First-principles data

[r2SCAN+rVV10] amorphous 49.3Bi2O3-50.7PbO (mol%) (remark: a learned potential made the glass): density ρ = 8.142 g/cm³, tensile modulus = 30.2 GPa, average coordination number of the cations = 4.43, mean bond length = 2.270 angstrom, formation energy E_f = -1.23 eV/atom